## ZnCd3Te4 (I-42m)
PBEsol results
formation energy from the elements: -0.4 eV/atom

## Rb4H3Cl (Pm-3m)
PBEsol results
formation energy from the elements: -0.6 eV/atom